| compound | space group | system | theory | remark | result | experiment |
|---|---|---|---|---|---|---|
| HgTe | F-43m | at 2 GPa | PBEsol | doubtful | average lattice thermal conductivity at 300 K 1.007 W/(m·K); Tr(κL)/3 at 300 K with zero isotopic mass variance 1.010 W/(m·K) | HgTe (sphalerite, F-43m) at ambient pressure: thermal conductivity = 2 W/(m K) (300 K) |
| V4CN3 | P2/m | using the Nb4CN3 cell parameters | HSE12 | - | calculated band-gap energy 0.00 eV | - |
| PtMn2Fe | P4/mmm | - | PBEsol | doubtful | B0 208 GPa | - |
| Pb2Lu2O7 | Fd-3m | - | r2SCAN | without LO-TO splitting | ω_max(Γ) 665 cm⁻¹ | - |
| W3Mo2Ta | P4/mmm | - | HSE06 | - | enthalpy of formation -0.08 eV per atom | - |
| AlGaAgRu | F-43m | - | OFR2 | - | calculated band-gap energy 0.00 eV | - |
| ordered Ge0.3Si0.7 | R3m | ε_biax = -0.75% in the (0001) plane | GFN1-xTB (tight binding) | - | E_strained − E_unstrained 1.369 meV atom⁻¹; average in-plane stress (σxx + σyy)/2 (tensile > 0) -1.303 GPa | - |
| RuHfI6 | P-31m | ε_biax = +0.75% in the (0001) plane | HISS | - | calculated band-gap energy 2.99 eV | - |